DFT results

When LaHfCo (space group P4/nmm) is calculated with r2SCAN, the average Bader volume of La is 24.9 Å³, the average Bader volume of Hf is 17.0 Å³ and the average Bader volume of Co is 23.3 Å³.